Sc2O2S (P63/mmc): theory against experiment

Formation energy. In the lab it is -1828 kJ/mol, or -3.789 eV/atom (formation enthalpy, hexagonal, 298 K). Calculations give -3.153 eV/atom with PBEsol, -3.398 eV/atom with r²SCAN+D4, -3.033 eV/atom with PBE, -3.338 eV/atom with r²SCAN, -3.232 eV/atom with HSE06, -3.394 eV/atom with r²SCAN+rVV10 and -3.23 eV/atom with rev-vdW-DF2.